Computed values

HSE06 predicts that Al2SrSb2O7 [R-3] has a theoretical E_gap of 4.45 eV.